Simulation summary

We ran DFT-PBE on S4SnSr2 (Ama2, no. 40) and found that its density is 3.60 g/cm³, its energy above competing phases is 28 meV/atom and its cohesive energy is 4.07 eV/atom. When S4SnSr2 (orthorhombic) is measured, the density is 3.66 g/cm³ (calculated from larger X-ray cell).